Computed values

r2SCAN run on non-crystalline In-Zn oxide of metal composition In:Zn = 2:1, 13 non-hydroxyl O atoms (those within 4 Å of the defect) at interstitial H (charge -1; as a hydroxyl; nearest metals In at 2.4 Å, In at 2.5 Å, Zn at 2.6 Å, In at 2.7 Å and In at 2.8 Å) (remark: not checked against measurements; a learned potential made the glass; it may ionize in a larger cell; metals trap two of the electrons, and in HSE06 such forms are almost never as stable as charge +1; includes a lasting rearrangement of the glass; without the cell's charged background, about 0.2 eV higher per unit of positive charge) finished: mean O 1s ΔBE (initial state, same atoms, defective minus defect-free) = -0.02 eV